Calculated properties

With PBEsol, we obtain for the Ti_{i} defect in cubic diamond (carbon) (charge state q = 0) (remark: from a small supercell, whose images affect the defect strongly) a titanium–carbon distance for the 3 closest carbon neighbors of 1.80 angstrom, a longitudinal force constant ΦL(Ti–C) for the 3 C atoms nearest to Ti of 27.3 eV/Å², a separation between titanium and its 4th closest neighboring carbon atom of 1.82 angstrom, a bond-stretching force constant k between Ti and its 4th closest C atom of 40.3 eV/Å², a d(Ti–C) for the 5th–7th nearest C atoms of 1.90 angstrom and a Ti–C stretching force constant for the 5th to 7th nearest C atoms of 18.4 eV/Å².